| formula | space group | system | theory | remark | Marcus capture barrier (electron capture at charge +2) [eV] |
|---|---|---|---|---|---|
| monoclinic hafnium oxide | P2₁/c, no. 14 | carbon–tin complex (CO–SnHf), 3-fold Hf-coordinated O site, mean distance 2.08 Å, total magnetic moment 0 μB for q = +2 and 1 μB for q = +1, metastable configuration for q = +2 | DFT (r2SCAN) | a lower electronic state was found; one charge is never the lowest (negative U); such barriers missed their lab check, and real ones can be far lower | 0.65 |